Calculated properties

Formula & Symmetry & Case & Theory & Remark & Result \\
\hline
Si(100)-(2×1) bearing one H and one OH per dimer, with the OH groups lined up along one side of the row & - & etch step (*Si)2(*SiH)Si(OH) + HBr(g) → (*Si)(*SiH)SiBr(OH) + *SiH (HBr breaking the Si-Si back bond), 1.18 nm² slab cell & r2SCAN+rVV10 & - & ZPE correction to E$_{ads}$ before reaction 0.04 eV; zero-point vibrational energy correction to the reaction energy, separated reactants to product 0.08 eV \\
SiC & #186 & γ-line for a rigid shift of 1/3[2$\bar{1}$$\bar{1}$0] on the (0001) plane, 4H polytype, shuffle plane, cut between adjacent bilayers & r2SCAN & not checked against measurements & unstable SFE with both in-plane and out-of-plane relaxation 4006 mJ/m²; u$_{max}$/u$_{slip}$ on the γ-line, relaxed both normal to the plane and sideways 0.5 \\
interfacial Pd in the Cu(111)/N-TiN(111) coincidence interface (N-terminated TiN) & - & one impurity atom per 0.66 nm², near-coincidence match of 4:3 surface cells, in-plane rotation 30°, misfit accommodated by straining TiN -2.4% and -2.4% & PBEsol & not checked against measurements; an idealized interface, with no sites tried inside the TiN & lowest segregation energy, referenced to a substitutional site in bulk Cu (negative values favour segregation) -0.02 eV \\
non-crystalline In–Ga–Zn oxide with [In]:[Ga]:[Zn] = 3:1:2 & - & In atom (bonded to 7 O at 2.14 to 2.43 Å), pristine, quenched model 6 & r2SCAN with semicore states & such values missed their lab check, which had only other elements; a learned potential made the glass & C_Q(¹¹⁵In) -138 MHz \\
splitting of CH$_{3}$NH* into co-products CH$_{3}$* and NH* on the (111) face of molybdenum & - & - & r2SCAN+rVV10//rev-vdW-DF2 & the same calculation in rev-vdW-DF2 missed its lab check & barrier height from the adsorbed reactant to the transition state 1.65 eV \\
SiCl4 adsorbed on hydroxylated monoclinic ZrO2(-111), with 2.3 terminal OH, 2.3 bridging OH and 2.3 H2O per nm² & - & coverage 0.75 per nm², reacted: split into SiCl3 (on O) and Cl (on Zr), 1 Si-Cl bond opened & ωB97M-V//r2SCAN+rVV10 & not checked against measurements; other products may be lower & reactive adsorption energy from the gas (negative if exothermic) -2.46 eV \\
CaF2-type CoSi$_{2}$ & - & - & PBEsol & not checked against measurements & electron-phonon coupling constant λ 0.381; transport lambda from the Eliashberg transport spectral function, 2∫α²_trF(ω)/ω dω 0.365; logarithmic average phonon frequency ω$_{log}$ 26.4 meV \\
HfF4(100) with one added HfF4 unit & - & reaction HfBr* + F* + SiBr4(g) → HfBr2* + SiFBr3(g) at the added Hf atom (originally bonded to 6 F), 1.52 nm² cell & HSE06-D3(BJ)//r2SCAN+rVV10 & not checked against measurements & reaction energy of the ligand's uptake -0.33 eV \\
adlayer of SiH on the Si-terminated (111) surface of C54 TiSi$_{2}$ & - & slab cell with a surface area of 1.36 nm² & rev-vdW-DF2 & the surface itself rearranges; lies above a mixture of thinner and denser layers in rev-vdW-DF2 & work function Φ at 2.2 nm⁻² 4.59 eV; layer-averaged Bader charge of the adsorbates at a surface density of 2.2 nm⁻² -0.21 e \\
the gas-phase ion-pair formation e⁻ + SnF2Cl2 → SnF2Cl⁺ + Cl⁻ + e⁻ & - & - & r2SCAN-D4//ωB97X-D3(BJ) & not checked against measurements & E$_{th}$ (thermochemical, 0 K) 9.53 eV \\
NH$_{2}$/NH-terminated amorphous Si$_{3}$N$_{4}$ (4.3 NH$_{2}$/nm², 4.3 NH/nm²) & - & MoOF4 adsorbed, in-plane cell area 1.16 nm² & transition-state theory on rev-vdW-DF2//r2SCAN+rVV10 & not checked against measurements; an electron probably moves on adsorption; one patch of a glass that a learned potential made; the slab has a lower form & Arrhenius activation energy E$_{a}$,des for desorption of the intact molecule, T = 250 °C 1.22 eV; log10 of the molecular desorption rate constant in s⁻¹ at 150 °C 2.5; log10 of the molecular desorption rate constant in s⁻¹ at 250 °C 5.3; log10 of the molecular desorption rate constant in s⁻¹ at 350 °C 7.2; log10 of the molecular desorption rate constant in s⁻¹ at 450 °C 8.5 \\
reaction Mo(N(CH3)2)* + H* → Mo* + HN(CH3)2* on Si-terminated Mo5Si3(110) & - & - & r2SCAN+rVV10//rev-vdW-DF2 & this method puts whole depositions too far uphill & reaction energy E$_{rxn}$, non-interacting separate adsorbates 1.19 eV \\